{"compound": "Pd3AuSn", "space_group": "C2/c", "method": "PBEsol", "bulk modulus [GPa]": 173}
{"compound": "tetragonal Ga2Co3", "space_group": "P4/mmm", "method": "r2SCAN", "remark": "doubtful", "bulk modulus [GPa]": 180}
{"compound": "orthorhombic Ti2HfBa3O9", "space_group": "Amm2", "method": "PBEsol", "bulk modulus [GPa]": 140}
{"compound": "tetragonal K2RbH2F", "space_group": "I4/mmm", "method": "PBEsol", "bulk modulus [GPa]": 19}
{"compound": "InGa2NAs2", "space_group": "Imm2", "method": "PET-OMat-S (machine-learned potential)", "bulk modulus [GPa]": 73}
{"compound": "monoclinic Sn3Cu4SiP8", "space_group": "C2", "method": "PET-MAD-S 1.6 (machine-learned potential)", "bulk modulus [GPa]": 79}
{"compound": "tetragonal Cu8Ti", "space_group": "I4/mmm", "method": "PBEsol", "bulk modulus [GPa]": 161}
{"compound": "monoclinic Ga3InTeSe2S", "space_group": "Pm", "method": "PET-OMAD-S+D3(BJ) (machine-learned potential)", "bulk modulus [GPa]": 34}
{"compound": "Sr4As2ClBr", "space_group": "P2/m", "method": "r2SCAN", "bulk modulus [GPa]": 31}
{"compound": "monoclinic InPd4Pt2", "space_group": "C2/m", "method": "PBEsol", "bulk modulus [GPa]": 208}
{"compound": "cubic CoRhMnSi", "space_group": "F-43m", "method": "PBEsol", "bulk modulus [GPa]": 237}
{"compound": "Ca4AuAgN2", "space_group": "Amm2", "method": "SevenNet-l3i5+D3(BJ) (machine-learned potential)", "bulk modulus [GPa]": 60}
{"compound": "cubic VAlO4", "space_group": "Fd-3m", "method": "PET-OMAD-S (machine-learned potential)", "bulk modulus [GPa]": 206}
{"compound": "triclinic TiTaNbHfC4", "space_group": "P-1", "method": "MACE-MPA-0 (machine-learned potential)", "bulk modulus [GPa]": 305}
{"compound": "tetragonal AlCu2Ni", "space_group": "P4/mmm", "method": "HSE06", "bulk modulus [GPa]": 150}
{"compound": "B2Al3N5", "space_group": "Imm2", "method": "PBEsol", "bulk modulus [GPa]": 251}
{"compound": "hexagonal In6AuCuPt4La6", "space_group": "P-62m", "method": "PET-MAD-S 1.6 (machine-learned potential)", "bulk modulus [GPa]": 77}
{"compound": "TaSi6C7", "space_group": "R3m", "method": "PET-OMAD-S (machine-learned potential)", "bulk modulus [GPa]": 209}
{"compound": "hexagonal ZnMgSr", "space_group": "P-6m2", "method": "r2SCAN", "bulk modulus [GPa]": 28}
{"compound": "hexagonal Zn3Pd2Sc", "space_group": "P6/mmm", "method": "PBEsol", "bulk modulus [GPa]": 128}
{"compound": "Pt12SnPb3", "space_group": "Im-3m", "method": "PET-OMAD-S (machine-learned potential)", "bulk modulus [GPa]": 188}
{"compound": "cubic IrPbNaH6", "space_group": "F-43m", "method": "MACE-MPA-0 (machine-learned potential)", "bulk modulus [GPa]": 51}
{"compound": "triclinic Ag2Cu2Pd7Ni", "space_group": "P1", "method": "MACE-MPA-0 (machine-learned potential)", "bulk modulus [GPa]": 134}
{"compound": "triclinic Zr4Hf2S3", "space_group": "P-1", "method": "PET-MAD-S 1.6 (machine-learned potential)", "bulk modulus [GPa]": 130}
{"compound": "Hf2GaN", "space_group": "R-3m", "method": "PET-MAD-S 1.6 (machine-learned potential)", "bulk modulus [GPa]": 145}
{"compound": "Ca2BiSb", "space_group": "R3m", "method": "PBEsol", "bulk modulus [GPa]": 35}
{"compound": "orthorhombic Mo6NbTaTi", "space_group": "Fmm2", "method": "PBEsol", "bulk modulus [GPa]": 239}
{"compound": "hexagonal BiK2Rb", "space_group": "P-6m2", "method": "PBEsol", "bulk modulus [GPa]": 11}
{"compound": "orthorhombic Co5Nb", "space_group": "Cmmm", "method": "PBEsol", "bulk modulus [GPa]": 237}
{"compound": "Co2NiAl5", "space_group": "R-3m", "method": "MACE-MPA-0 (machine-learned potential)", "bulk modulus [GPa]": 125}
{"compound": "Cu2Fe2Co2SnGe3", "space_group": "Pmm2", "method": "PET-OMat-S (machine-learned potential)", "bulk modulus [GPa]": 132}
{"compound": "tetragonal BeMgPo2", "space_group": "P-4m2", "method": "HSE06", "bulk modulus [GPa]": 40}